Computed values

- Ga5O6 (P2/m): r²SCAN volume 11.5 Å³ per atom
- SiHBr3 (Pnma): r2SCAN+D4 density 3.03 g/cm³, energy above competing phases -6 meV/atom
- Li5Nd3C2 (P4/mmm), compare: mixture: LDA (remark: 4f levels left out) volume in LDA 21.62 Å³ per atom, formation energy in LDA -0.020 eV per atom
- Mg2CeC2 (P-3m1): r²SCAN volume 15.0 Å³ per atom
- CoAsO4 (Imma), no spin: r2SCAN+U density 5.50 g/cm³
- NiFeB (Fmmm): r²SCAN volume 8.9 Å³ per atom
- NaClF2 (P3121): r²SCAN net moment 0.00 μB per atom
- ZnPbF6 (R-3): r2SCAN+U density 5.81 g/cm³, energy above competing phases -44 meV/atom